Calculated properties

Crystal; Symmetry; Case; Method; Crystal density [g/cc]; Mean nearest-neighbor separation [Å]; Lattice parameter a [Å]; Lattice parameter c [Å]; Smallest separation between any manganese atom and another atom [Å]; measured
MnSb (manganese antimonide); No. 194; initial structure: Pnma; PBEsol; 7.787; 2.678; 3.989; 5.469; 2.678; density 6.9 g/cm³ (hexagonal, 298 K), a = 4.12, c = 5.784 Å (NiAs type)